Calculations on Ni4GeP (Pnma, no. 62) with r²SCAN yield an interband ε2 (3 eV) of 11 and an interband ε2 (5 eV) of 8.6.
With r²SCAN, we obtain for Ga4Al2Bi (C2/m, no. 12) an interband ε2 (3 eV) of 10 and an interband ε2 (5 eV) of 2.1.
Calculations on Pt4ZnAl3 (I4/mmm, no. 139) with r²SCAN yield an interband ε2 (0.5 eV) of 31, an interband ε2 (0.75 eV) of 17, an interband ε2 (1 eV) of 11, an interband ε2 (1.25 eV) of 9.0, an interband ε2 (1.5 eV) of 7.4 and an interband ε2 (2 eV) of 8.3.
With r²SCAN, we obtain for Sc6P5 (C2/m) an interband ε2 (3 eV) of 11 and an interband ε2 (5 eV) of 8.1.
With r²SCAN, we obtain for Cu2AgGa8 (C2/m) an interband ε2 (3 eV) of 11 and an interband ε2 (5 eV) of 3.9.
Calculations on Ti8RhPd3 (P4/mmm) with r²SCAN yield an interband ε2 (3 eV) of 12 and an interband ε2 (5 eV) of 10.
With r²SCAN, we obtain for HfRh6Zn5 (Cmmm, no. 65) an interband ε2 (0.5 eV) of 76, an interband ε2 (0.75 eV) of 34, an interband ε2 (1 eV) of 25, an interband ε2 (1.25 eV) of 20, an interband ε2 (1.5 eV) of 19 and an interband ε2 (2 eV) of 17.
Calculations on Ti3RhIr2 (P4/mmm, no. 123) with r²SCAN yield an interband ε2 (0.5 eV) of 29, an interband ε2 (0.75 eV) of 17, an interband ε2 (1 eV) of 19, an interband ε2 (1.25 eV) of 20, an interband ε2 (1.5 eV) of 26 and an interband ε2 (2 eV) of 24.
With r²SCAN, we obtain for SrAu4ZnAl2 (R-3m, no. 166) an interband ε2 (3 eV) of 9.5 and an interband ε2 (5 eV) of 4.0.
With r²SCAN, we obtain for NbMoAl6 (P4/mmm, no. 123) an interband ε2 (3 eV) of 29 and an interband ε2 (5 eV) of 16.
With r²SCAN, we obtain for ThIn (Pbcm, no. 57) an interband ε2 (3 eV) of 11 and an interband ε2 (5 eV) of 8.3.
With r2SCAN+rVV10, we obtain for Ga2SnBi (P2_1/m, no. 11) an interband ε2 (0.5 eV) of 202, an interband ε2 (0.75 eV) of 119, an interband ε2 (1 eV) of 72, an interband ε2 (1.25 eV) of 44, an interband ε2 (1.5 eV) of 27 and an interband ε2 (2 eV) of 14.
With r²SCAN, we obtain for Ti6SiC4 (Cmcm, no. 63) an interband ε2 (3 eV) of 16 and an interband ε2 (5 eV) of 10.
Calculations on Ga6Al5 (C2/m, no. 12) with r²SCAN yield an interband ε2 (3 eV) of 9.6 and an interband ε2 (5 eV) of 1.7.
Calculations on La2U2Se9 (Pmma, no. 51) with r2SCAN+rVV10 yield an interband ε2 (3 eV) of 6.3 and an interband ε2 (5 eV) of 9.9.
Calculations on BaPd3Zn9 (C2/m, no. 12) with r²SCAN yield an interband ε2 (3 eV) of 9.4 and an interband ε2 (5 eV) of 5.4.
Calculations on MnRu3 (P6_3/mmc, no. 194) with r²SCAN yield an interband ε2 (3 eV) of 33 and an interband ε2 (5 eV) of 8.2.
With r²SCAN, we obtain for LaZnGa2Al (I-4m2, no. 119) an interband ε2 (3 eV) of 22 and an interband ε2 (5 eV) of 9.0.
With r²SCAN, we obtain for V3Ru5 (Pbam, no. 55) an interband ε2 (0.5 eV) of 65, an interband ε2 (0.75 eV) of 50, an interband ε2 (1 eV) of 51, an interband ε2 (1.25 eV) of 51, an interband ε2 (1.5 eV) of 53 and an interband ε2 (2 eV) of 52.
Calculations on Sr2PtAgSn2 (Pmc21) with r²SCAN yield an interband ε2 (3 eV) of 9.4 and an interband ε2 (5 eV) of 5.1.
Calculations on BaAu2Ga3 (P6/mmm, no. 191) with r²SCAN yield an interband ε2 (3 eV) of 10 and an interband ε2 (5 eV) of 4.8.
With r²SCAN, we obtain for Ca4GaSnN2 (Amm2, no. 38) an interband ε2 (0.5 eV) of 25, an interband ε2 (0.75 eV) of 9.5, an interband ε2 (1 eV) of 8.7, an interband ε2 (1.25 eV) of 7.7, an interband ε2 (1.5 eV) of 6.1 and an interband ε2 (2 eV) of 6.8.
Calculations on Ba2Pd3CuGa4 (P-4m2, no. 115) with r²SCAN yield an interband ε2 (3 eV) of 5.6 and an interband ε2 (5 eV) of 4.9.
Calculations on GaZrS (P4/nmm, no. 129) with r²SCAN yield an interband ε2 (3 eV) of 11 and an interband ε2 (5 eV) of 8.5.
With r²SCAN, we obtain for NbFe4Pt (F-43m, no. 216) an interband ε2 (0.5 eV) of 104, an interband ε2 (0.75 eV) of 72, an interband ε2 (1 eV) of 58, an interband ε2 (1.25 eV) of 42, an interband ε2 (1.5 eV) of 39 and an interband ε2 (2 eV) of 29.
Calculations on Ho3Cu4Sn4 (Immm, no. 71) with r²SCAN yield an interband ε2 (3 eV) of 18 and an interband ε2 (5 eV) of 8.7.
With r²SCAN, we obtain for Mg4Pd2Sn5 (P2/m) an interband ε2 (3 eV) of 9.2 and an interband ε2 (5 eV) of 3.7.
Calculations on Pt3IrS8 (R-3m) with r2SCAN+rVV10 yield an interband ε2 (3 eV) of 13 and an interband ε2 (5 eV) of 4.6.
With r²SCAN, we obtain for Ti6RhP2 (P-62m) an interband ε2 (0.5 eV) of 76, an interband ε2 (0.75 eV) of 43, an interband ε2 (1 eV) of 35, an interband ε2 (1.25 eV) of 38, an interband ε2 (1.5 eV) of 38 and an interband ε2 (2 eV) of 25.
Calculations on Sr2Zn4AlGe3 (P-4m2, no. 115) with r²SCAN yield an interband ε2 (0.5 eV) of 22, an interband ε2 (0.75 eV) of 18, an interband ε2 (1 eV) of 18, an interband ε2 (1.25 eV) of 12, an interband ε2 (1.5 eV) of 11 and an interband ε2 (2 eV) of 21.
With r²SCAN, we obtain for Mg3PtAl3Ge2 (P-62m, no. 189) an interband ε2 (3 eV) of 27 and an interband ε2 (5 eV) of 7.7.
With r²SCAN, we obtain for La2MgAg3In4 (P-4m2, no. 115) an interband ε2 (0.5 eV) of 53, an interband ε2 (0.75 eV) of 37, an interband ε2 (1 eV) of 24, an interband ε2 (1.25 eV) of 18, an interband ε2 (1.5 eV) of 20 and an interband ε2 (2 eV) of 13.